Calculated properties

Calculations on boron nitride [Fmm2, No. 42] with DFT-LDA (remark: doubtful: it includes the strain energy of another functional's geometry) yield a formation energy of -1.5 eV per atom. In experiments on BN (phase not stated), the formation enthalpy is -252.4 kJ/mol (298 K). With PBE+D3, we obtain for V_Si× (site 1 of 4) in GeSi2N4 [Pm, No. 6] (28-atom cell, from the pure elements) (remark: doubtful: it includes the strain energy of another functional's geometry) a formation energy of 11.2 eV. Calculations on Ga3Te2Se [Cm, No. 8] with PBE+D3(BJ) yield a lattice constant a of 16.96 Å, a lattice constant b of 4.010 Å, a lattice constant c of 10.22 Å, a density of 5.346 g/cm³, a mean distance to the nearest neighbour of 2.522 Å and a β of the conventional cell of 103.7 °. Calculations on tetragonal ZrOS [P4/nmm] with r2SCAN meta-GGA yield a lattice constant a of 3.601 Å, a lattice constant c of 6.375 Å, a density of 5.595 g/cm³, a mean distance to the nearest neighbour of 2.381 Å and a shortest distance between two atoms of 2.192 Å. In the lab, ZrOS (cubic, P213) shows a density of 4.87 g/cm³. With GGA-PBE, we obtain for SnSi3 [Fmm2] an elastic Debye temperature of 374.7 K. With DFT-LDA, we obtain for the InSc4N5(0 0 1) surface [I4/m, No. 87] (4.5 Å film) (remark: doubtful: it includes the strain energy of another functional's geometry) a surface energy of 1.4 J/m². With MACE-MPA-0 (machine-learned potential), we obtain for AlIn3P4 [Pmm2, No. 25] a formation energy of -0.3 eV per atom. With vdW-DF2, we obtain for Cd_Cu in delafossite copper indium oxide [R-3m, No. 166] (1 in 7) (remark: doubtful: it includes the strain energy of another functional's geometry) a substitution energy of -0.2 eV. With PET-OMAD-S (machine-learned potential), we obtain for V_Te× in a sheet of HfSeTe (48-atom cell, from the pure elements) a formation energy of 2.0 eV. Calculations on the (001) surface of Ta4InTe4Se4 [F-43m] (11.2 Å film) with GGA-PBE yield a mean distance to the nearest neighbour of 2.630 Å, a distance between the film's outermost nuclei of 9.064 Å and a shortest distance between two atoms of 2.474 Å. Calculations on a freestanding sheet of BiSbTe3 [P2/m, No. 10] (1 layer) with HSE06 hybrid DFT yield a theoretical band gap of 1.2 eV. Calculations on a neutral Ge vacancy in Hf3Ge2 [P4/mbm] (30-atom cell, Ge-rich) with MACE-MPA-0 (machine-learned potential) yield a formation energy of 2.9 eV. With GGA-PBEsol, we obtain for the cesium monoxide(0 0 1) surface [Pnnm, No. 58] (8.4 Å film) an ionization energy of 1.5 eV. With PBE+D3(BJ), we obtain for SbP2 [P2_1/m, No. 11] a mean spacing of the layers of 3.943 Å. Calculations on V_Sb× in Al2AsSb [P3m1, No. 156] (36-atom cell, from the pure elements) with WC (remark: doubtful: it includes the strain energy of another functional's geometry) yield a formation energy of 2.9 eV. Calculations on the 4H-zinc(II) sulfide(11-20) surface (7.6 Å film) with HSE06@PBE yield a theoretical smallest direct gap of 3.860 eV. Experimentally, bulk ZnS (4H, P63mc) has a band gap of 3.85 eV. Calculations on the (100) surface of RuIrNiSi6 [Imm2] (3.9 Å film) with MACE-MPA-0 (machine-learned potential) yield a surface energy of 1.3 J/m². With r2SCAN meta-GGA, we obtain for Ga substituting for Sn (site 2 of 2) in Ag5InSn2 [Pmm2] (25% Ga) a density of states within about 0.4 eV of the Fermi level of 0.284 states/eV per atom. With GGA-PBEsol, we obtain for InSc2GaO6 [R3, No. 146] (remark: doubtful) a hole mass (harmonic mean over directions) of 2.224 m_e. With AM05, we obtain for the (110) surface of rutile GeO2 [P42/mnm] (6.3 Å film) an electron affinity of 6.1 eV. Calculations on the gallium antimonide(1 0 0) surface [I-4m2, No. 119] (10.9 Å film) with DFT-LDA yield a work function of 4.6 eV. When GaSb (F-43m) is measured, the work function is 4 eV (single crystal, (100) face, p-type). With GGA-PBEsol, we obtain for a neutral B interstitial in ZrTiN2 [R-3m] (28-atom cell) a largest shift of a host atom of 0.506 Å. With optB88-vdW, we obtain for the (11-20) surface of Ga2AlAs2Sb [P3m1] (6.3 Å film) an electron affinity of 4.7 eV. Calculations on the Pt2Ge3(0 0 1) surface [Pnma, No. 62] (9.3 Å film) with r2SCAN meta-GGA (remark: doubtful: it includes the strain energy of another functional's geometry) yield a surface energy of 1.3 J/m².